DFT results

According to r2SCAN, Au₄Cu₄Ge(001) (I4/mmm, No. 139) (t_film = 5.7 Å) has an E_vac − E_F of 4.62 eV.